## Bi5Si3 (Pm-3m)
r²SCAN results
remark: doubtful: the cell and its end members may not have kept one structure
alloy formation energy referenced to the Pm-3m phases of silicon and bismuth: 268.3 meV per atom